Simulation summary

When the aqueous conversion of [MoO2(C6H5O2)(OH)(H2O)] (distorted octahedral, singlet, ligand bound by 1 phenolic O and 1 phenolic OH, protonated at coordinated phenolic O) to [MoO2(C6H5O2)(OH)] (trigonal bipyramidal, singlet, ligand bound by 1 phenolic O and 1 phenolic OH, protonated at coordinated phenolic O) (balanced by liquid water; ligand, in any protonation state: catecholate) is calculated with LC-ωPBE-D3(BJ)/SMD//B3LYP-D4 with no outer waters (remark: not checked against measurements), the Gibbs energy change under standard-state conditions at 25 °C is 1.8 kJ mol⁻¹.
We ran LC-ωPBE-D3(BJ)/SMD//B3LYP-D4 with no outer waters on the aqueous conversion of [Ni(C2H4NO2)(OH)(H2O)3] (octahedral, triplet, ligand bound by 1 amine N and 1 carboxyl O) to [Ni(C2H4NO2)(OH)(H2O)2] (square pyramidal, triplet, ligand bound by 1 amine N and 1 carboxyl O) (balanced by liquid water; ligand, in any protonation state: glycinate) (remark: not checked against measurements) and found that its Gibbs energy change under standard-state conditions at 25 °C is 1.1 kJ mol⁻¹.
When the aqueous conversion of [Zr(H2PO4)(OH)(H2O)6]²⁺ (dodecahedral, singlet, ligand bound by 1 phosphoryl O, protonated at phosphoryl O ×2) to [Zr(H2PO4)(OH)(H2O)5]²⁺ (pentagonal bipyramidal, singlet, ligand bound by 1 phosphoryl O, protonated at phosphoryl O ×2) (balanced by liquid water; ligand, in any protonation state: phosphate) is calculated with r2SCAN-D4/SMD//B3LYP-D4 with no outer waters (remark: not checked against measurements), the Gibbs energy change under standard-state conditions at 25 °C is 4.3 kJ mol⁻¹.
We ran PBE0-D3(BJ)/SMD//B3LYP-D4 with no outer waters on the aqueous conversion of [Si(H2SiO4)(H3SiO4)(OH)2]⁻ (tetrahedral, singlet, ligand bound by 2 O, protonated at O ×5) to [Si(H3SiO4)2(OH)3]⁻ (trigonal bipyramidal, singlet, ligand bound by 2 O, protonated at O ×6) (balanced by liquid water; ligand, in any protonation state: silicate) (remark: not checked against measurements) and found that its Gibbs energy change under standard-state conditions at 25 °C is 38.0 kJ mol⁻¹.
When the aqueous conversion of [Cd(H3SiO4)(H2O)5]⁺ (octahedral, singlet, ligand bound by 1 O, protonated at O ×3) to [Cd(H3SiO4)(H2O)4]⁺ (trigonal bipyramidal, singlet, ligand bound by 1 O, protonated at O ×3) (balanced by liquid water; ligand, in any protonation state: silicate) is calculated with r2SCAN-D4/SMD//B3LYP-D4 with no outer waters (remark: not checked against measurements), the Gibbs energy change under standard-state conditions at 25 °C is 10.9 kJ mol⁻¹.
When the aqueous conversion of [YCl2(OH)(H2O)4] (capped trigonal prismatic, singlet) to [YCl2(OH)(H2O)5] (dodecahedral, singlet) (balanced by liquid water) is calculated with ωB97M-V/SMD//B3LYP-D4 with 12 explicit outer waters and a learned potential's vibrations (remark: not checked against measurements; unsure by about 10 kJ/mol; a species may have a lower form), the Gibbs energy change under standard-state conditions at 25 °C is 3.0 kJ mol⁻¹.
We ran PBE0-D3(BJ)/SMD//B3LYP-D4 with no outer waters on the aqueous conversion of [BiF2(OH)(H2O)2] (distorted square pyramidal, singlet) to [BiF2(OH)] (trigonal pyramidal, singlet) (balanced by liquid water) (remark: not checked against measurements) and found that its Gibbs energy change under standard-state conditions at 25 °C is -8.6 kJ mol⁻¹.
When the aqueous conversion of [Mn(C2O4)(H2O)4] (octahedral, sextet, ligand bound by 2 carboxyl O) to [Mn(C2O4)(H2O)5] (pentagonal bipyramidal, sextet, ligand bound by 2 carboxyl O) (balanced by liquid water; ligand, in any protonation state: oxalate) is calculated with r2SCAN-D4/SMD//B3LYP-D4 with no outer waters (remark: not checked against measurements), the Gibbs energy change under standard-state conditions at 25 °C is 17.7 kJ mol⁻¹.
When the aqueous conversion of C10H15N2O8⁻ (singlet, protonated at amine N ×2 and carboxyl O) to C10H15N2O8⁻ (singlet, closed by a hydrogen bond from an acidic OH to another of its oxygens, protonated at amine N ×2 and carboxyl O) (ligand, in any protonation state: ethylenediaminetetraacetate) is calculated with ωB97M-V/SMD//B3LYP-D4 with no outer waters (remark: not checked against measurements), the Gibbs energy change under standard-state conditions at 25 °C is 3.4 kJ mol⁻¹.
When the aqueous conversion of [Hf(H3SiO4)(OH)(H2O)5]²⁺ (distorted pentagonal bipyramidal, singlet, ligand bound by 1 O, protonated at O ×3) to [Hf(H3SiO4)(OH)(H2O)4]²⁺ (octahedral, singlet, ligand bound by 1 O, protonated at O ×3) (balanced by liquid water; ligand, in any protonation state: silicate) is calculated with PBE0-D3(BJ)/SMD//B3LYP-D4 with no outer waters (remark: not checked against measurements), the Gibbs energy change under standard-state conditions at 25 °C is 0.1 kJ mol⁻¹.
We ran ωB97M-V/SMD//B3LYP-D4 with no outer waters on the aqueous conversion of [Ta(HPO4)(OH)4(H2O)]⁻ (octahedral, singlet, ligand bound by 1 phosphoryl O, protonated at phosphoryl O) to [Ta(H2PO4)(OH)5]⁻ (octahedral, singlet, ligand bound by 1 phosphoryl O, protonated at phosphoryl O ×2) (balanced by liquid water; ligand, in any protonation state: phosphate) (remark: not checked against measurements) and found that its Gibbs energy change under standard-state conditions at 25 °C is 2.6 kJ mol⁻¹.
When the aqueous conversion of [Co(C3H4N2)(H2O)5]²⁺ (octahedral, quartet, ligand bound by 1 ring N, protonated at ring N) to [Co(C3H4N2)(H2O)4]²⁺ (trigonal bipyramidal, quartet, ligand bound by 1 ring N, protonated at ring N) (balanced by liquid water; ligand, in any protonation state: pyrazole) is calculated with r2SCAN-D4/SMD//B3LYP-D4 with no outer waters (remark: not checked against measurements), the Gibbs energy change under standard-state conditions at 25 °C is 27.0 kJ mol⁻¹.
When the aqueous conversion of [CoF2(OH)(H2O)3] (octahedral, singlet) to [CoF2(OH)(H2O)2] (trigonal bipyramidal, quintet) (balanced by liquid water) is calculated with ωB97M-V/SMD//B3LYP-D4 with no outer waters (remark: not checked against measurements; a closed shell was kept, though an open one is lower), the Gibbs energy change under standard-state conditions at 25 °C is -6.2 kJ mol⁻¹.
We ran r2SCAN-D4/SMD//B3LYP-D4 with no outer waters on the aqueous conversion of [ScCl(H2O)7]²⁺ (square antiprismatic, singlet) to [ScCl(H2O)5]²⁺ (octahedral, singlet) (balanced by liquid water) (remark: not checked against measurements) and found that its Gibbs energy change under standard-state conditions at 25 °C is -15.1 kJ mol⁻¹.
When the aqueous conversion of [In(C2HO4)(H2O)6]²⁺ (pentagonal bipyramidal, singlet, ligand bound by 1 carboxyl O, protonated at carboxyl O) to [In(C2HO4)(H2O)5]²⁺ (octahedral, singlet, ligand bound by 1 carboxyl O, protonated at carboxyl O) (balanced by liquid water; ligand, in any protonation state: oxalate) is calculated with LC-ωPBE-D3(BJ)/SMD//B3LYP-D4 with no outer waters (remark: not checked against measurements), the Gibbs energy change under standard-state conditions at 25 °C is -26.6 kJ mol⁻¹.
We ran ωB97M-V/SMD//B3LYP-D4 with no outer waters on the aqueous conversion of [Ca(OH)(H2O)6]⁺ (capped trigonal prismatic, singlet) to [Ca(OH)(H2O)4]⁺ (trigonal bipyramidal, singlet) (balanced by liquid water) (remark: not checked against measurements) and found that its Gibbs energy change under standard-state conditions at 25 °C is 13.5 kJ mol⁻¹.